DFT results

compound  symmetry  functional  swelling on filling with Li [%]  mean voltage on filling with Li [V]  energy above rivals once filled with Li [meV per atom]  Li atoms taken up per formula unit  mean binding energy of Li in the voids [eV]
K2Ba(VO)2(P2O7)2  Cm  r²SCAN+U  -2.8  1.88  97  1  1.88
NiMoO(PO4)2  Pnma  r²SCAN+U  0.1  4.36  29  1  4.36